rhombohedral Bi / GGA-PBEsol (remark: doubtful) / DOS within ~0.4 eV of E_F: 0.250 states/eV per atom
jacobsite (MnFe2O4), Pt-for-Fe substitution, 1-in-8 replacement / GGA-PBEsol / DOS within ~0.4 eV of E_F: 0.679 states/eV per atom / spin polarization P close to the Fermi level: -44.00 % / total spin magnetic moment of the cell: 33.24 μB / maximum atom-resolved spin moment: 3.786 μB
hexagonal Mn3Fe2Si3 [P63/mcm, hexagonal], Bi-for-Si substitution, 8.33% Bi substitution / rMS-RPBEl / DOS within ~0.4 eV of E_F: 0.549 states/eV per atom / spin polarization P close to the Fermi level: -38.19 % / total spin magnetic moment of the cell: 50.04 μB / maximum atom-resolved spin moment: 3.361 μB
NbAgIn2 [P4/mmm], Cu substituting for Ag, 1 in 8 / HISS / DOS within ~0.4 eV of E_F: 0.207 states/eV per atom
orthorhombic InGaAs2 [Amm2, orthorhombic] / GGA-PBEsol / DOS within ~0.4 eV of E_F: 0.348 states/eV per atom
tetragonal Sr2InRh3Sn4 [P-4m2, tetragonal], neutral In-on-Sn antisite (site 2 of 3), 30-atom host supercell / r²SCAN / DOS within ~0.4 eV of E_F: 0.578 states/eV per atom
orthorhombic ZrPt7Ge2 [Fmmm, orthorhombic], Cu-for-Pt substitution (10-fold site), 1-in-21 replacement / r2SCAN+rVV10 / DOS within ~0.4 eV of E_F: 0.284 states/eV per atom
IrCuAl6 [P4/mmm], neutral Al vacancy (next to 8 Al and 4 Cu), 32-atom cell / r2SCAN+rVV10 / DOS within ~0.4 eV of E_F: 0.383 states/eV per atom
tetragonal La2RhNi3Si4 [P-4m2, tetragonal], neutral Si monovacancy (site 1 of 3), 30-atom host supercell / WC / DOS within ~0.4 eV of E_F: 0.644 states/eV per atom
Heusler MnCo2Si / MS-PBEl / DOS within ~0.4 eV of E_F: 0.307 states/eV per atom / spin polarization P close to the Fermi level: 98.08 % / maximum atom-resolved spin moment: 3.054 μB; vs expt.: ordered moment 3.57 μB (Heusler, for Mn)
tetragonal EuCoGe3 [I4mm, tetragonal] / GGA-PBEsol / DOS within ~0.4 eV of E_F: 1.409 states/eV per atom / spin polarization P close to the Fermi level: 73.51 % / maximum atom-resolved spin moment: 6.655 μB
triclinic LaRhAl11 [P-1, triclinic], neutral Al monovacancy (next to 12 Al, 1 La and 1 Rh), 26-atom host supercell / r²SCAN / DOS within ~0.4 eV of E_F: 0.385 states/eV per atom
hexagonal Ni3N, C-for-N substitution, 1-in-6 replacement / SOGGA / DOS within ~0.4 eV of E_F: 0.721 states/eV per atom
monoclinic LaZn5Ga7 [C2, monoclinic], neutral Ga monovacancy (next to 5 Ga, 2 La and 5 Zn), 26-atom host supercell / DFT-LDA / DOS within ~0.4 eV of E_F: 0.340 states/eV per atom
Mg2ZnGa9 [P4/mmm], neutral Mg vacancy, 24-atom cell / GGA-PBEsol / DOS within ~0.4 eV of E_F: 0.366 states/eV per atom
trigonal Mo3VS3Se5 [P3m1, trigonal], Te-for-Se substitution (site 4 of 5), 1-in-15 replacement / r2SCAN+D3(BJ) / DOS within ~0.4 eV of E_F: 0.207 states/eV per atom / spin polarization P close to the Fermi level: -11.49 % / total spin magnetic moment of the cell: 3.063 μB / maximum atom-resolved spin moment: 1.056 μB